First-principles data

[HSE06] antiferrodistortive SrTiO₃, Ti-site Ru (Ru_Ti), charge +2, spin 1, about C1 symmetry, nucleus: Ru with 6 O at 1.86 to 1.97 Å, part of the defect and with the most spin (remark: transition-metal guests' couplings missed their lab check; some of the distortion may be the host's own; the orbital term is left out, and may be large): smallest-magnitude principal value of the ¹⁰¹Ru hyperfine tensor = 37.2 MHz, intermediate-magnitude principal value of the ¹⁰¹Ru hyperfine tensor = 83.4 MHz, principal ¹⁰¹Ru hyperfine coupling constant (largest in magnitude) = 83.5 MHz, A_iso,cp(¹⁰¹Ru) = 20.3 MHz